First-principles data

Formula	Case	Theory	Remark	Highest phonon wavenumber at q = 0 (without LO–TO splitting) [cm-1]
HfS₄Zr	2D slab, +2.4% uniaxial strain along a shortest lattice vector	MACE-MPA-0 (machine-learned potential)	without LO-TO splitting	310